1. Pd (Fm-3m), H migration by the interstitial mechanism, at the highest saddle for diffusion in three dimensions, H next to 3 Pd: r2SCAN meta-GGA (remark: run without spin, though r2SCAN would give the crystal moments) minimum H-Pd distance 1.70 Å, d(H–nearest ideal Pd site) 1.60 Å, jump length of H 1.70 Å